{"formula": "HfMoN", "sg": "P4/nmm, no. 129", "case": "(100) surface plane, 9.5-Å-thick slab", "xc": "DFT (r2SCAN)", "average nearest-neighbor distance [Å]": 2.163, "film thickness t from the outermost nuclear positions [Å]": 7.783, "minimum nearest-neighbour distance [Å]": 2.049}
{"formula": "B5P2AsSb2", "sg": "R3m, no. 160", "case": "(11-20) surface plane, 5.2-Å-thick slab", "xc": "DFT (r2SCAN)", "average nearest-neighbor distance [Å]": 1.995, "film thickness t from the outermost nuclear positions [Å]": 4.299, "minimum nearest-neighbour distance [Å]": 1.859}
{"formula": "BaDy2NiO5", "sg": "Immm, no. 71", "case": "(100) surface plane, 7.5-Å-thick slab", "xc": "DFT (PBEsol)", "average nearest-neighbor distance [Å]": 2.170, "film thickness t from the outermost nuclear positions [Å]": 6.221, "minimum nearest-neighbour distance [Å]": 1.934}
{"formula": "Ge2C", "sg": "I41/amd", "case": "(110) surface, 11.0 Å film", "xc": "DFT (r2SCAN)", "average nearest-neighbor distance [Å]": 1.961, "film thickness t from the outermost nuclear positions [Å]": 9.812, "minimum nearest-neighbour distance [Å]": 1.829}
{"formula": "HfZrMoZn", "sg": "P4mm, no. 99", "case": "(110) surface plane, 7.1-Å-thick slab", "xc": "DFT (r2SCAN)", "average nearest-neighbor distance [Å]": 2.797, "film thickness t from the outermost nuclear positions [Å]": 4.817, "minimum nearest-neighbour distance [Å]": 2.741}
{"formula": "LaYInGa", "case": "(110) film, about 8 Å thick, with Tl for the outermost In", "xc": "DFT (PBEsol)", "average nearest-neighbor distance [Å]": 3.130, "height difference Δz between the highest and lowest atoms [Å]": 5.996, "nearest-neighbour distance from a substitution site to the rest of the slab [Å]": 3.183}
{"formula": "WRh2", "sg": "I41/amd, no. 141", "case": "(101) surface plane, 7.6-Å-thick slab", "xc": "DFT (r2SCAN)", "average nearest-neighbor distance [Å]": 2.529, "film thickness t from the outermost nuclear positions [Å]": 6.558, "minimum nearest-neighbour distance [Å]": 2.403}
{"formula": "YbNiAl", "sg": "P-62m, no. 189", "case": "(10-10) surface plane, 17.1-Å-thick slab", "xc": "DFT (r2SCAN)", "average nearest-neighbor distance [Å]": 2.627, "film thickness t from the outermost nuclear positions [Å]": 16.65, "minimum nearest-neighbour distance [Å]": 2.460}